Calculated properties

We ran r2SCAN ΔSCF on r2SCAN+rVV10 geometries on a surface Si atom (bonded to 4 Ni and Si, and to B of the adsorbate; 0.1 Å above the adsorbate-free surface's top heavy atom) beside reacted BF3 (split into BF2 (on Si) and F (on Si)) on clean (010)-oriented NiSi surface (Pnma convention, b shorter than a and c) (0.89 nm⁻² coverage) (remark: its lab check passed, but had no case like this; the thin slab distorts; the surface is metastable, as it has a lower form; other products may be lower) and found that its core-level Si 2p3/2 binding energy (from the Fermi level, calibrated to one measured line) is 98.94 eV, its core-level Si 2p3/2 binding-energy shift (relative to the substrate's own line) is -0.62 eV, its initial-state part of the Si 2p3/2 shift (relative to the substrate's own line) is -0.69 eV and its final-state (screening) part of the Si 2p3/2 shift (relative to the substrate's own line) is 0.07 eV.